r²SCAN gives an indium vacancy in bixbyite In2O3 (Ia-3) (-3 charge state, on the 6-fold coordinated In site (In–O = 2.18 Å)) (remark: such values missed their lab check, which had only other elements) an initial-state In 3d binding-energy shift from the perfect crystal (mean over 6 atoms 3.3 Å from the defect's centre) of -1.27 eV and an initial-state In 3d binding-energy shift from the perfect crystal (mean over 4 atoms 3.8 Å from the defect's centre) of -1.00 eV.